Calculated properties

1. ZnRhHfSc [No. 99]: r²SCAN+SOC average DOS within approximately ±0.2 eV of the Fermi level 0.729 states/eV per atom, mean Fermi speed 3.421 10⁵ m/s